First-principles data

Compound	Symmetry	System	Functional	Remark	Net spin on all the Ga atoms [electrons]	Net spin on all the Li atoms [electrons]	Net spin on all the N atoms [electrons]
wurtzite GaN	P63mc	Li on Ga's site next to a vacancy of N, charge 0, spin 1/2, about Cs symmetry	HSE	this charge is never the stable one	0.62	0.06	0.33